compound, method, result
"fcc Ag(110) on top of rhombohedral AlF3(11-20), lattice match 2", r2SCAN+rVV10, minimum atom–atom distance between film and substrate 2.72 Å; interfacial dipole -0.0754 eV
1L-InSe contacted by Cu3Au(111), r2SCAN+rVV10, unrelaxed interfacial cleavage energy 0.667 J/m2; monolayer–substrate separation 2.53 Å; WF of the contact 4.95 eV; change in E_vac after adding the 2D layer -0.539 eV
"Fm-3m Ag(110) on F-43m GaN(110), fit 2", r2SCAN+rVV10, minimum atom–atom distance between film and substrate 2.33 Å; interfacial dipole -0.473 eV
orthorhombic KAuO2(010) on top of monoclinic Al2O3(100), r2SCAN+rVV10, work per unit area to separate the interface into two free surfaces 0.303 J/m2; minimum atom–atom distance between film and substrate 2.92 Å; interfacial dipole -0.503 eV